First-principles data

1. Si(100)-(2×1), with one H on each dimer atom, etch step (*Si)2(*SiH)CF + HF(g) → (*Si)(*SiH)CHF + *SiF (HF breaking the C-Si back bond; C in place of the reacting Si atom), 1.18 nm² cell: transition-state theory on r2SCAN+rVV10 (remark: this method missed its lab check on barriers) log10 of the rate of crossing the barrier in s⁻¹ (from the gas at 1 Torr, per free site, 25 °C) -18.0, log10 of the rate of crossing the barrier in s⁻¹ (from the gas at 1 Torr, per free site, 250 °C) -9.0, log10 of the rate of crossing the barrier in s⁻¹ (from the gas at 1 Torr, per free site, 600 °C) -4.1, log10 of the rate constant of crossing the barrier in s⁻¹ (from the adsorbed state, 25 °C) -14.7, log10 of the rate constant of crossing the barrier in s⁻¹ (from the adsorbed state, 250 °C) -3.1, log10 of the rate constant of crossing the barrier in s⁻¹ (from the adsorbed state, 600 °C) 3.1
2. amorphous SiO2 with 1.4 free OH per nm², ligand transfer O* + SO2Cl2 → O-SO2Cl* + Cl*, which hands Cl to a top Si atom (originally bonded to 4 O), 1.45 nm² cell: transition-state theory on rev-vdW-DF2//r2SCAN+rVV10 (remark: not checked against measurements; one patch of a glass that a learned potential made; the site is in a strained three-membered ring; the surface is metastable, as it has a lower form) log10 of the rate of crossing the barrier in s⁻¹ (from the gas at 1 Torr, per free site, 150 °C) -18.3, log10 of the rate of crossing the barrier in s⁻¹ (from the gas at 1 Torr, per free site, 250 °C) -14.7, log10 of the rate of crossing the barrier in s⁻¹ (from the gas at 1 Torr, per free site, 350 °C) -12.3, log10 of the rate constant of crossing the barrier in s⁻¹ (from the adsorbed state, 150 °C) -12.0, log10 of the rate constant of crossing the barrier in s⁻¹ (from the adsorbed state, 250 °C) -7.3, log10 of the rate constant of crossing the barrier in s⁻¹ (from the adsorbed state, 350 °C) -4.2